Simulation summary

Formula  Space group  System  Method  Mean density of states in a window of roughly ±0.2 eV centred on EF [states/eV per atom]
(110) ZrTi2V2N5 surface  I4/mmm, No. 139  8.5 Å film  optB88-vdW  0.589
Ta3WMo8  Immm  (001) surface, 4.8 Å film  SCAN+rVV10  1.540